CuMn₃Br₈ [C2/m, no. 12]
functional: r2SCAN+U+rVV10
volume per atom: 26.2 Å3/atom

Tl₄ScBr₇ [C2/m, no. 12]
functional: r2SCAN+rVV10
volume per atom: 33.0 Å3/atom

Co₂MnGe₀.₇₅Sn₀.₂₅ [Fm3̄m, no. 225], random substitutional alloy
functional: r2SCAN meta-GGA
volume per atom: 11.9 Å3/atom

Cr₀.₃₇₅W₀.₆₂₅Te₂ [P6₃/mmc, no. 194], random substitutional alloy
functional: r2SCAN+rVV10
volume per atom: 25.9 Å3/atom

1T-vanadium(IV) selenide [P3̄m1, no. 164]
functional: r2SCAN+rVV10
volume per atom: 20.5 Å3/atom

HfHSeI [R3m, no. 160]
functional: r2SCAN+rVV10
volume per atom: 20.5 Å3/atom

FePd₀.₅Pt₀.₅ [P4/mmm, no. 123], random substitutional alloy
functional: r2SCAN meta-GGA
volume per atom: 13.8 Å3/atom

CaSb₂O₄ [C2/m, no. 12]
functional: r2SCAN+rVV10
volume per atom: 16.4 Å3/atom

Bi2Sn2Te5 [P-3m1]
functional: r2SCAN+rVV10
volume per atom: 33.9 Å3/atom

Zn₀.₃₇₅Mg₀.₆₂₅Se [P6₃mc, no. 186], random substitutional alloy
functional: r2SCAN+rVV10
volume per atom: 24.7 Å3/atom

Ag₀.₂₅Mg₀.₇₅Te [P6₃mc, no. 186], random substitutional alloy
functional: r2SCAN+rVV10
volume per atom: 32.8 Å3/atom

BaSr3Pd [I4mm]
functional: r2SCAN+rVV10
volume per atom: 46.8 Å3/atom

Ru0.25Ge0.75O2 [P42/mnm], random alloy
functional: r2SCAN meta-GGA
volume per atom: 9.7 Å3/atom

TaSeS [R3m, no. 160]
functional: r2SCAN+rVV10
volume per atom: 20.9 Å3/atom

Ni3Ge0.75Ga0.25 [Pm-3m], random alloy
functional: r2SCAN meta-GGA
volume per atom: 11.0 Å3/atom

W₁.₅Mo₀.₅B [I4/mcm, no. 140], random substitutional alloy
functional: r2SCAN meta-GGA
remark: The cell didn't keep the structure that is given, since the atoms of one kind of site moved 0.16 Å together, so its values are those of a distorted form
volume per atom: 12.2 Å3/atom